FeCoNi2B4 (Pmm2), 2 + 2 superlattice by DFT (LDA) => average distance from Co to its 7 nearest neighbors 2.097 Å